With PBEsol+DMFT, we obtain for Rh2O3(II)-type Fe2O3 (space group Pbcn) a calculated band gap of 4.0 eV. Experiment gives Fe2O3 (phase not stated) a band gap of 2.2 eV (bulk).
Calculations on Ti3NiS6 (space group R-3) (+1.5% uniaxial strain along [1-100]) with AM05 yield a calculated band gap of 0.0 eV. In the lab, unstrained Ni0.3333TiS2 (alloy) shows a band gap of 0 eV (a metal, no gap).
With DFT-HSE06, we obtain for TeSeO4 (space group Ima2) (-3% biaxial strain in the (100) plane) a calculated band gap of 3.9 eV.
Calculations on GaSb2Se (space group C2/m) (started as P-1) with DFT-HSE06 yield a calculated band gap of 0.0 eV.
With OFR2, we obtain for LaTi2B2 (space group I4/mmm) a calculated band gap of 0.0 eV.
With DFT-HSE06, we obtain for Ba4Hf3RuO12 (space group P4/mmm) a calculated band gap of 0.0 eV.
With DFT-HSE06, we obtain for AgCo2Sn4 (space group R-3m) a calculated band gap of 0.0 eV.
With DFT-HSE06, we obtain for IrCuAl2 (space group Cmme) (-2.4% uniaxial strain along [010]) a calculated band gap of 0.0 eV.
Calculations on ZrTeS2 (space group Pm) (+3% biaxial strain in the (001) plane, other dimensions held) with HSE06+D3(BJ) yield a calculated band gap of 1.0 eV.
Calculations on Fe5In2Si (space group Fmmm) with DFT-HSE06 (remark: not the ground state) yield a calculated band gap of 0.0 eV.
Calculations on TlInSe (space group C2/m) (+0.5% biaxial strain in the (001) plane) with DFT (LDA) yield a calculated band gap of 0.0 eV.
With mBEEF, we obtain for Ba6Zn2HgIn3 (space group Immm) a calculated band gap of 0.0 eV.